DFT results

HfAu5Zn4 in P4/mmm, Hg substituting for Zn (site 1 of 2), 1 in 16 by BEEF-vdW → density of states within about 0.4 eV of the Fermi energy 0.394 states/eV per atom
hexagonal EuCdPb in P63mc, #186 by PET-OMat-S (machine-learned potential) → formation energy -0.5 eV atom⁻¹
GaAlP2 in C2/m, (100) surface, 6.4 Å film by DFT-HSE06 (remark: doubtful: the cell may not be fully relaxed) → film thickness (nucleus to nucleus) 8.659 Å
Nb2Ru2CN in Imma by DFT-HSE06 → calculated band gap 0.0 eV
AuCu3Sn4 in P-3m1, neutral Cu-on-Au antisite, 48-atom cell, from the pure elements by DFT-HSE06 (remark: doubtful: it includes the strain energy of another functional's geometry) → ΔE_f 0.4 eV
orthorhombic TaNb2Si6 in C222, #21 by DFT-PBEsol → formation energy -0.6 eV atom⁻¹
tetragonal Ni2CuAl in I4/mmm, #139, (100) surface plane, 5.6 Å film by DFT-PBEsol → work function 4.7 eV
tetragonal Nb4BSi in P4/mcc, #124, W substitutional on Nb, 1 in 16 by DFT-HSE06 (remark: doubtful: the cells may differ in a second way, such as a distortion that only some of them made, so their differences needn't come from the stated change) → density of states within about 0.4 eV of the Fermi energy 0.359 states/eV per atom
Ta5Nb in R-3m by OFR2 → formation energy 0.1 eV atom⁻¹
tetragonal Nb4Mo in I4/m, #87, (100) surface plane, 10.9 Å film by DFT-r2SCAN → work function 3.9 eV
orthorhombic Mo3RuIrPt in Amm2, #38, neutral antisite Mo on the Ir sublattice (site 1 of 2), 36-atom cell, from the pure elements by MACE-MPA-0 (machine-learned potential) → ΔE_f 0.6 eV
rhombohedral CaB2GeO6 in R-3, #148 by MN12-SX → calculated maximum bandgap in the neighbourhood of the Fermi energy 6.572 eV, calculated electronic gap between occupied and empty levels 6.572 eV
cubic La6In2N in Fm-3m, #225 by HISS → calculated band gap 0.0 eV
monoclinic HfZrTi2Te8 in C2/m, #12 by r²SCAN+D3(BJ) → atomic volume 29 A^3/atom
triclinic AgC2N2H4S in P-1, #2, Zn substitutional on Ag, 1 in 6 by DFT-HSE06 → calculated maximum bandgap in the neighbourhood of the Fermi energy 2.542 eV, calculated electronic gap between occupied and empty levels 1.184 eV, cell spin magnetic moment 1 Bohr magnetons, maximum local spin moment 0.155 Bohr magnetons
rhombohedral Y8PtSe3S4 in R-3m, #166, neutral antisite Se on the S sublattice (site 1 of 2), 64-atom cell, from the pure elements by MACE-MPA-0 (machine-learned potential) → ΔE_f 0.3 eV
triclinic La6Bi2AsTe3 in P-1, #2, neutral La vacancy (next to 1 As, 2 Bi and 3 Te), 36-atom cell, from the pure elements by DFT-PBEsol → ΔE_f 3.0 eV
tetragonal Pd2Cu2InSn in I4mm, #107, (100) surface plane, 5.6 Å film by BEEF-vdW → density of states within about 0.2 eV of the Fermi energy 0.378 states/eV per atom
monoclinic RbZnInAs2 in C2/m, #12, (100) surface plane, 20.2 Å film by DFT-HSE06 → surface energy 0.4 J/m2
orthorhombic strontium digermanide, neutral Sr vacancy (11-fold site), 24-atom cell by DFT-HSE06 → calculated maximum bandgap in the neighbourhood of the Fermi energy 0.427 eV, calculated electronic gap between occupied and empty levels 0.427 eV
rock-salt BaO in Fm-3m, Ge substituting for O, 1 in 27 by r²SCAN+D3(BJ) → substitution energy E_sub 8.1 eV
orthorhombic ordered Hg0.5Zn0.5S in Pmc21, #26, (010) surface plane, 6.9 Å film by DFT-HSE06 → surface energy 0.2 J/m2
tetragonal PtNi3 in I4/mmm, #139, neutral Pt vacancy, 32-atom cell by DFT-r2SCAN → density of states within about 0.4 eV of the Fermi energy 1.043 states/eV per atom, DOS spin polarization near E_F -72.14 %, cell spin magnetic moment 21.86 Bohr magnetons, maximum local spin moment 0.895 Bohr magnetons
HfZrS4 in Cm by PET-OMAD-S+D3(BJ) (machine-learned potential) → formation energy -1.7 eV atom⁻¹